Simulation summary

- hexagonal IrNi5 [P-62m, #189]: r²SCAN average DOS within approximately ±0.2 eV of the Fermi level 1.210 states/eV per atom, spin polarization near EF -73.39 %, maximum site-projected spin moment 0.856 μ_B
- SnHg3Se4 [I4/mmm]: r²SCAN average DOS within approximately ±0.2 eV of the Fermi level 0.247 states/eV per atom
- CoNi7 [P-6m2]: HSE average DOS within approximately ±0.2 eV of the Fermi level 0.471 states/eV per atom, spin polarization near EF -60.85 %, maximum site-projected spin moment 2.087 μ_B
- tetragonal Lu4FeZn3 [P4/mmm, #123]: r²SCAN average DOS within approximately ±0.2 eV of the Fermi level 0.627 states/eV per atom
- orthorhombic IrAgPtNiAl4 [Pmmm, #47]: HSE average DOS within approximately ±0.2 eV of the Fermi level 0.229 states/eV per atom
- tetragonal CoNi2Ga [P4/mmm, #123]: HSE average DOS within approximately ±0.2 eV of the Fermi level 0.323 states/eV per atom, spin polarization near EF -18.01 %, maximum site-projected spin moment 2.064 μ_B
- monoclinic TiVN2 [C2/m, #12], +1.5% uniaxial strain parallel to [001]: LAK average DOS within approximately ±0.2 eV of the Fermi level 0.311 states/eV per atom
- orthorhombic HfGe2 [Cmcm, #63]: v2-sregTM average DOS within approximately ±0.2 eV of the Fermi level 0.282 states/eV per atom
- Hf3ZrCu4 [P4/mmm]: DFT-LDA average DOS within approximately ±0.2 eV of the Fermi level 1.362 states/eV per atom
- orthorhombic TiIrCoCu [Pmmm, #47]: GGA-PBEsol average DOS within approximately ±0.2 eV of the Fermi level 0.709 states/eV per atom, Fermi-surface average of vF 2.513 10⁵ m/s, spin polarization near EF -69.13 %, maximum site-projected spin moment 0.703 μ_B, E_MAE (easy axis > 0) 0.017 meV atom⁻¹, MAE per unit volume (positive for easy-axis anisotropy) 0.217 MJ/m³
- orthorhombic MoIr2Co [Ama2, #40], +3% uniaxial strain parallel to [100]: r²SCAN average DOS within approximately ±0.2 eV of the Fermi level 0.547 states/eV per atom, spin polarization near EF 1.57 %, maximum site-projected spin moment 1.625 μ_B, total energy per atom referenced to zero strain 17.84 meV atom⁻¹, tension-positive uniaxial stress 13.78 GPa
- La3RuSn [Pm-3m], at 1 GPa: HSE12s average DOS within approximately ±0.2 eV of the Fermi level 0.407 states/eV per atom
- triclinic Au7Al [P-1, #2]: r²SCAN+SOC average DOS within approximately ±0.2 eV of the Fermi level 0.273 states/eV per atom
- Nb4Ga3 [P6/mmm]: DFT-LDA average DOS within approximately ±0.2 eV of the Fermi level 0.820 states/eV per atom
- hexagonal NbAl2 [P6422, #181], keeping the WAl2 lattice: r²SCAN+SOC average DOS within approximately ±0.2 eV of the Fermi level 0.707 states/eV per atom
- orthorhombic HfIrAu [Cmcm, #63]: r²SCAN average DOS within approximately ±0.2 eV of the Fermi level 0.461 states/eV per atom, Voigt–Reuss–Hill shear modulus 61.87 GPa, modulus of elasticity (Hill average) 168.0 GPa, Poisson's ratio from the Hill-averaged bulk and shear moduli 0.358, longitudinal sound velocity vl (polycrystalline) 3.964 km/s, isotropic aggregate VS 1.865 km/s